Relaxed structures from a DFT study of a free-standing (112) film of 8 cation layers cut from tetragonal (P42/nmc) Hf0.5Zr0.5O2; indexed on a 3.6 × 3.6 × 5.2 Å cell, Hf and Zr in alternate planes, with 5 H2O taken up on each face per 37 Å² cell

They can include metastable forms, forms that only their symmetry keeps from distorting, and reference structures, such as a clean host or a free molecule. Many lattices were held, and may come from another functional. Learned potentials proposed many of the starting structures, and made any amorphous part.

A film (20 H, 8 Hf, 42 O and 8 Zr atoms), relaxed in r2SCAN+rVV10:
78
Lattice="5.0625 0 0 0 7.2434 0 0 0 34.1" pbc="T T F"
O 3.791 5.884 7.003
H 4.722 6.121 7.156
H 3.689 5.012 7.422
H 1.997 6.618 7.591
H 3.616 0.307 8.098
H 1.404 3.531 8.214
O 1.276 6.592 8.239
H 1.223 5.621 8.482
H 3.54 2.507 8.64
O 3.601 3.51 8.743
O 3.468 0.938 8.813
H 4.59 3.678 8.886
O 1.042 4.07 8.925
H 4.388 5.721 9.547
H 4.973 1.211 9.571
O 3.69 5.723 10.208
O 0.574 1.42 10.269
Zr 2.36 0.326 10.511
Hf 2.344 4.091 10.629
O 1.284 5.889 10.907
O 3.076 2.239 11.052
O 0.792 3.698 11.932
O 3.586 0.099 12.212
Hf 4.775 2.036 12.218
Zr 4.963 5.764 12.417
O 3.396 4.368 12.47
O 1.053 0.539 12.651
O 3.773 2.064 13.997
O 1.13 5.544 14.025
Hf 2.454 0.467 14.152
Zr 2.54 4.045 14.333
O 1.317 2.406 14.441
O 3.708 6.061 14.437
O 3.913 3.927 15.825
O 1.318 0.216 15.852
Zr 0.044 2.249 16.032
Hf 5.039 5.9 15.998
O 3.866 0.634 16.222
O 1.362 4.337 16.265
O 1.278 2.137 17.667
O 3.88 5.718 17.688
Zr 2.612 0.515 17.878
Hf 2.55 4.172 17.923
O 3.805 2.534 18.008
O 1.389 6.122 18.151
O 4.007 0.401 19.401
Hf 0.039 2.354 19.58
O 1.393 3.923 19.599
Zr 0.108 5.972 19.743
O 1.494 0.92 19.888
O 3.938 4.309 19.882
O 1.498 5.928 21.249
O 4.218 2.023 21.401
Hf 2.618 0.649 21.548
Zr 2.761 4.349 21.586
O 3.985 6.325 21.685
O 1.782 2.65 22.038
O 4.441 4.171 22.829
O 1.202 0.487 22.999
Zr 0.191 2.356 23.295
Hf 0.092 6.076 23.405
O 1.778 4.868 23.622
O 3.844 0.716 23.672
H 3.157 0.748 24.346
H 2.471 5.123 24.277
O 3.932 5.507 25.021
O 1.463 2.201 25.072
H 2.974 2.722 25.077
O 3.949 2.942 25.222
H 3.959 3.951 25.28
H 1.247 0.624 25.364
O 1.095 6.886 25.504
H 3.701 6.158 25.694
H 1.078 2.714 25.791
H 0.415 6.856 26.192
H 3.938 1.499 26.446
O 3.868 0.637 26.9
H 2.93 0.539 27.097

A film (20 H, 8 Hf, 42 O and 8 Zr atoms), relaxed in r2SCAN+rVV10:
78
Lattice="5.0625 0 0 0 7.2434 0 0 0 34" pbc="T T F"
O 3.787 5.884 6.98
H 4.717 6.123 7.139
H 3.685 5.009 7.394
H 1.987 6.606 7.545
H 3.602 0.3 8.074
H 1.406 3.518 8.19
O 1.26 6.579 8.189
H 1.218 5.612 8.442
H 3.54 2.504 8.614
O 3.604 3.506 8.718
O 3.46 0.933 8.79
H 4.593 3.673 8.859
O 1.044 4.059 8.9
H 4.975 1.204 9.545
H 4.387 5.725 9.519
O 0.574 1.412 10.244
O 3.692 5.722 10.183
Zr 2.363 0.324 10.493
Hf 2.347 4.089 10.6
O 1.285 5.886 10.878
O 3.079 2.238 11.029
O 0.794 3.696 11.905
O 3.592 0.097 12.19
Hf 4.779 2.033 12.193
O 3.398 4.37 12.444
Zr 4.966 5.761 12.39
O 1.06 0.537 12.626
O 3.777 2.066 13.971
O 1.129 5.539 14
Hf 2.459 0.469 14.131
Zr 2.543 4.044 14.306
O 1.321 2.405 14.416
O 3.707 6.059 14.414
O 1.318 0.215 15.826
O 3.913 3.926 15.802
Zr 0.047 2.249 16.008
Hf 5.041 5.899 15.971
O 3.864 0.636 16.193
O 1.363 4.336 16.241
O 1.283 2.136 17.642
O 3.886 5.719 17.662
Zr 2.617 0.515 17.854
Hf 2.555 4.172 17.896
O 3.81 2.534 17.984
O 1.397 6.121 18.127
O 4.015 0.4 19.373
Hf 0.045 2.353 19.556
O 1.4 3.922 19.574
Zr 0.113 5.97 19.717
O 1.502 0.921 19.863
O 3.945 4.308 19.856
O 1.502 5.928 21.224
O 4.223 2.021 21.376
Hf 2.621 0.648 21.525
Zr 2.766 4.349 21.56
O 3.989 6.324 21.658
O 1.787 2.65 22.016
O 4.447 4.17 22.801
O 1.206 0.487 22.976
Zr 0.193 2.355 23.27
Hf 0.097 6.074 23.377
O 3.847 0.713 23.646
O 1.786 4.872 23.596
H 3.163 0.742 24.322
H 2.478 5.126 24.252
O 1.464 2.205 25.047
H 2.975 2.723 25.049
O 3.941 5.505 24.994
O 3.951 2.94 25.194
H 1.246 0.629 25.342
H 3.963 3.95 25.253
O 1.1 6.891 25.488
H 3.714 6.156 25.67
H 1.08 2.719 25.765
H 0.415 6.862 26.171
H 3.927 1.493 26.416
O 3.847 0.626 26.861
H 2.904 0.517 27.02

A film (20 H, 8 Hf, 42 O and 8 Zr atoms), relaxed in r2SCAN+rVV10:
78
Lattice="5.0625 0 0 0 7.2434 0 0 0 33.9" pbc="T T F"
O 3.216 5.82 6.983
H 4.188 5.928 7.082
H 3.093 4.94 7.362
H 1.413 6.394 7.575
O 0.62 5.949 7.911
H 3.259 0.239 8.114
H 0.963 5.07 8.195
H 1.839 3.035 8.26
H 3.761 2.4 8.726
O 3.155 0.905 8.811
O 3.969 3.382 8.85
H 4.98 3.459 8.908
O 1.437 3.57 8.953
H 4.735 5.909 9.515
H 0.755 1.776 9.697
O 4.118 5.755 10.261
O 0.813 1.16 10.438
Hf 2.746 4.037 10.61
Zr 2.789 0.289 10.748
O 1.669 5.817 10.719
O 3.422 2.224 11.27
O 0.963 3.649 11.678
Zr 0.295 5.662 12.233
Hf 0.207 1.924 12.369
O 4.04 0.069 12.492
O 3.53 4.575 12.519
O 1.504 0.292 12.623
O 4.04 2.232 14.015
O 0.987 5.114 14.051
O 1.508 2.386 14.152
Hf 2.776 0.546 14.262
Zr 2.813 4.052 14.375
O 3.524 6.003 14.888
O 0.983 0.225 15.373
Zr 0.271 2.184 15.879
Hf 0.264 5.683 15.999
O 4.062 3.87 16.117
O 3.483 1.13 16.197
O 1.538 4.004 16.255
O 4.068 6.004 17.649
O 0.951 1.633 17.708
O 1.53 6.138 17.788
Hf 2.795 4.325 17.906
Zr 2.803 0.579 18.026
O 3.513 2.539 18.533
O 0.993 4.005 19.018
Zr 0.281 5.955 19.531
Hf 0.244 2.219 19.642
O 4.038 0.379 19.754
O 1.508 0.532 19.89
O 3.517 4.895 19.854
O 4.033 2.472 21.28
O 1.507 2.696 21.414
O 0.997 5.433 21.386
Hf 2.736 0.841 21.536
Zr 2.826 4.345 21.672
O 3.492 6.359 22.228
O 0.889 0.541 22.635
Zr 0.256 2.476 23.156
O 4.198 4.191 23.187
Hf 0.212 5.971 23.295
O 3.341 1.605 23.467
O 1.586 4.253 23.644
H 3.287 0.986 24.206
H 2.202 4.099 24.389
O 3.965 6.439 24.951
H 2.445 6.549 24.997
O 0.623 1.858 25.093
O 1.434 6.625 25.055
H 1.226 0.365 25.179
H 4.367 6.972 25.645
H 3.49 4.942 25.712
H 0.722 2.524 25.79
O 3.148 4.064 26
H 3.942 3.622 26.337
H 0.559 5.068 26.537
H 1.653 4.08 26.821
O 0.681 4.187 26.917
